Simulation summary

AlSCl (space group R3m, #160) by HSE06+BSE -> optical transition energy (median) 7.730 eV
Li6PO5I (space group F-43m, #216) by GGA-PBEsol -> optical transition energy (median) 8.795 eV
MgTe (space group P42/mnm), +1% uniaxial strain along [100], other dimensions held by r²SCAN -> optical transition energy (median) 5.625 eV, total energy per atom referenced to zero strain 0.340 meV per atom, σ (uniaxial, tension positive) 0.358 GPa
Mg2Ti2Ir2InAl (space group P-4m2) by G0W0+BSE -> optical transition energy (median) 2.659 eV
β-GaSe (space group P63/mmc), -1% uniaxial strain along [0001] by TASK -> optical transition energy (median) 5.983 eV
HgAu2SiSe4 (space group Pmn21, #31) by EV93 -> optical transition energy (median) 4.170 eV
CaCsSbCl6 (space group P312, #149), +1% biaxial strain in the (0001) plane by MGGAC -> optical transition energy (median) 8.864 eV
AlLaSe2 (space group Cm, #8) by G0W0+BSE -> optical transition energy (median) 3.603 eV